clean (100) facet of TiN, ordered monolayer of the phosphonic acid C6H7O3P (R-PO(OH)2 → RPO3H* + ½ H2, R = phenyl), grafting density 3.2 molecules/nm², 2 per simulation cell by BEEF-vdW on rev-vdW-DF2 geometries (remark: not checked against measurements) → ΔE_rxn per molecule (vs uncoated surface + gas, negative if favourable) -2.91 eV, φ (uncoated substrate) 3.15 eV
clean (-111) surface of monoclinic HfO2, ordered monolayer of the alcohol C4H10O (R-OH → RO* + H*, R = butyl, H* on a surface anion), grafting density 2.29 molecules/nm², 1 per simulation cell by r2SCAN+rVV10 on rev-vdW-DF2 geometries (remark: not checked against measurements) → ΔE_rxn per molecule (vs uncoated surface + gas, negative if favourable) -2.07 eV
bare Au(111) surface, ordered monolayer of the phosphonic acid C18H39O3P (R-PO(OH)2 → RPO3H* + ½ H2, R = octadecyl), grafting density 3.43 molecules/nm², 1 per simulation cell by r2SCAN+rVV10 on rev-vdW-DF2 geometries (remark: not checked against measurements; without the herringbone reconstruction) → ΔE_rxn per molecule (vs uncoated surface + gas, negative if favourable) -1.96 eV, φ (uncoated substrate) 5.26 eV
bare Cu(111) surface, ordered monolayer of the carboxylic acid C5H10O2 (R-COOH → RCOO* + ½ H2, R = butyl), grafting density 3.64 molecules/nm², 1 per simulation cell by rev-vdW-DF2 (remark: not checked against measurements) → ΔE_rxn per molecule (vs uncoated surface + gas, negative if favourable) -0.88 eV, ΔE_rxn per unit area (vs uncoated surface + gas, negative if exothermic) -3.2 eV/nm², φ (uncoated substrate) 5.07 eV
bare anatase TiO2(101), ordered monolayer of the phosphonic acid C12H11O3P (R-PO(OH)2 → RPO3H* + H*, R = biphenyl-4-yl, H* on a surface anion), 3.45 molecules per nm², 2 per cell by rev-vdW-DF2 (remark: not checked against measurements) → ΔE_rxn per molecule (vs uncoated surface + gas, negative if favourable) -2.77 eV, ΔE_rxn per unit area (vs uncoated surface + gas, negative if exothermic) -9.6 eV/nm²
bare W(110), ordered monolayer of the carboxylic acid C3H6O2 (R-COOH → RCOO* + ½ H2, R = ethyl), 3.54 molecules per nm², 1 per cell by BEEF-vdW on rev-vdW-DF2 geometries (remark: not checked against measurements; a carboxylate has bent over, and binds through its carbon too) → ΔE_rxn per molecule (vs uncoated surface + gas, negative if favourable) -1.60 eV
adsorbate-free α-Al2O3(0001), ordered monolayer of the alcohol C12H26O (R-OH → RO* + H*, R = dodecyl, H* on a surface anion), grafting density 5.11 molecules/nm², 1 per simulation cell by r2SCAN+rVV10 on rev-vdW-DF2 geometries (remark: not checked against measurements) → ΔE_rxn per molecule (vs uncoated surface + gas, negative if favourable) -2.63 eV
bare Mo(110) surface, ordered monolayer of the carboxylic acid C13H23F3O2 (R-COOH → RCOO* + ½ H2, R = 12,12,12-trifluorododecyl), grafting density 4.77 molecules/nm², 1 per simulation cell by r2SCAN+rVV10 on rev-vdW-DF2 geometries (remark: not checked against measurements; a carboxylate has bent over, and binds through its carbon too) → ΔE_rxn per molecule (vs uncoated surface + gas, negative if favourable) -3.48 eV
4H-SiC(0001), with one OH on each top Si atom, ordered monolayer of the aminosilane C22H49NSi (O-H* + R-SiMe2(NMe2) → O-SiMe2R* + HNMe2, R = octadecyl), grafting density 3.05 molecules/nm², 1 per simulation cell by optB88-vdW on rev-vdW-DF2 geometries (remark: not checked against measurements; on the hexagonally stacked one of this polytype's two terraces) → ΔE_rxn per molecule (vs uncoated surface + gas, negative if favourable) -2.07 eV
clean (111) facet of Cu2O, ordered monolayer of the sulfonic acid C4H10O3S (R-SO3H → RSO3* + H*, R = butyl, H* on a surface anion), grafting density 3.23 molecules/nm², 1 per simulation cell by r2SCAN+rVV10 on rev-vdW-DF2 geometries (remark: not checked against measurements; a non-stoichiometric surface may be more stable; includes a rearrangement of the surface) → ΔE_rxn per molecule (vs uncoated surface + gas, negative if favourable) -2.54 eV
bare Co(0001) surface, ordered monolayer of the thiol C8H18S (R-SH → RS* + ½ H2, R = octyl), grafting density 3.81 molecules/nm², 1 per simulation cell by optB88-vdW on rev-vdW-DF2 geometries (remark: not checked against measurements) → ΔE_rxn per molecule (vs uncoated surface + gas, negative if favourable) -2.49 eV
bare Ru(0001) surface, ordered monolayer of the sulfonic acid C4H10O3S (R-SO3H → RSO3* + ½ H2, R = butyl), grafting density 3.17 molecules/nm², 1 per simulation cell by rev-vdW-DF2 (remark: not checked against measurements) → ΔE_rxn per molecule (vs uncoated surface + gas, negative if favourable) -2.05 eV, ΔE_rxn per unit area (vs uncoated surface + gas, negative if exothermic) -6.5 eV/nm², φ (uncoated substrate) 5.38 eV